Computed values

| Crystal | Space group | System | Theory | Result |
|---|---|---|---|---|
| Bi2(CO3)3 | R3m | - | r²SCAN+rVV10 | net magnetic moment μ 0.00 μ_B/atom |
| Zr-V-Al compound Zr2V3Al | P63/mmc | (11-20) facet | r2SCAN | surface formation energy 1.89 J/m² |
| zinc beryllium sulfide ZnBeS2 | P-4m2 | (114) facet | r2SCAN | IP 6.47 eV |
| yttrium thorium tin sulfide YTh2Sn2S3 | I4/mmm | - | r²SCAN+rVV10 | elastic shear modulus 56 GPa; modulus of elasticity in tension 139 GPa |